According to r2SCAN+rVV10, a two-dimensional crystal of MoReS4 in C2/m (2 layers) has a N(E) within ~0.2 eV of EF of 0.437 states/eV per atom.
At the PBE+D3(BJ) level, a (11-20)-oriented Ga2AuBi3 surface in P6/mmm (8.2 Å film) (remark: doubtful) shows a N(E) within ~0.2 eV of EF of 0.385 states/eV per atom.
According to PBE+D3(BJ), a two-dimensional crystal of AuSbS2 in P4mm (3 layers) has a N(E) within ~0.2 eV of EF of 0.223 states/eV per atom.
At the GGA-PBEsol level, MnCoAs in P4/nmm (remark: doubtful) shows a N(E) within ~0.2 eV of EF of 0.342 states/eV per atom and a near-EF spin polarization of -22.93 %.
At the GGA-PBEsol level, a (111)-oriented NiTi2 surface in Fm-3m (16.7 Å film) shows a N(E) within ~0.2 eV of EF of 1.723 states/eV per atom.
At the RPBE level, a (110)-oriented B19 TiAu surface (4.9 Å film) shows a N(E) within ~0.2 eV of EF of 1.189 states/eV per atom, a near-EF spin polarization of 13.46 % and a maximum local spin moment of 0.685 Bohr magnetons.
At the WC level, CsCl-type AgSc shows a N(E) within ~0.2 eV of EF of 0.837 states/eV per atom and a Fermi velocity averaged over the Fermi surface of 4.393 10⁵ m/s.
At the PW91 level, a (111) slab of Ni (nickel) in Fm-3m (6.0 Å film) shows a N(E) within ~0.2 eV of EF of 1.960 states/eV per atom, a near-EF spin polarization of -82.95 % and a maximum local spin moment of 0.683 Bohr magnetons.
According to GGA-PBEsol, the (10-10) surface of NiAs-type CrSb in P63/mmc (13.7 Å film) has a N(E) within ~0.2 eV of EF of 0.516 states/eV per atom, a near-EF spin polarization of 36.75 % and a maximum local spin moment of 2.978 Bohr magnetons.
At the GGA-PBEsol level, a (010)-oriented Fe3Co surface in Cmmm (8.1 Å film) shows a N(E) within ~0.2 eV of EF of 0.914 states/eV per atom, a near-EF spin polarization of -52.38 % and a maximum local spin moment of 2.742 Bohr magnetons.
According to GGA-PBE, a (100) film of AlSb (about 14 Å thick) (remark: doubtful) has a N(E) within ~0.2 eV of EF of 0.406 states/eV per atom.
At the r²SCAN level, CrB-type calcium monosilicide in Cmcm shows a N(E) within ~0.2 eV of EF of 0.382 states/eV per atom.
According to optB88-vdW, a (11-20)-oriented WC-type molybdenum phosphide surface (9.7 Å film) has a N(E) within ~0.2 eV of EF of 0.904 states/eV per atom.
According to GGA-PBEsol, a (10-10) surface slab of AuS (gold monosulfide) (about 10 Å thick, with O for the outermost S) has a N(E) within ~0.2 eV of EF of 0.327 states/eV per atom.
At the GGA-PBEsol level, a (100)-oriented Co2ZrSi2 surface in I4/mmm (7.4 Å film) shows a N(E) within ~0.2 eV of EF of 0.992 states/eV per atom.
According to GGA-PBE, a (10-10)-oriented LiCu2Cd surface in P63/mmc (11.0 Å film) has a N(E) within ~0.2 eV of EF of 0.328 states/eV per atom.